{"compound": "Sn2TeSe", "space_group": "P4/mmm, #123", "method": "PBE", "remark": "doubtful", "θD from the mean sound velocity [K]": 225.4}
{"compound": "SnSi", "space_group": "F-43m", "method": "GFN1-xTB (tight binding)", "θD from the mean sound velocity [K]": 254.9}
{"compound": "InAlS3", "space_group": "R3c, #161", "method": "PBEsol", "θD from the mean sound velocity [K]": 384.5}
{"compound": "ScInAlGaO6", "space_group": "R3", "method": "MACE-MPA-0 (machine-learned potential)", "θD from the mean sound velocity [K]": 582.1}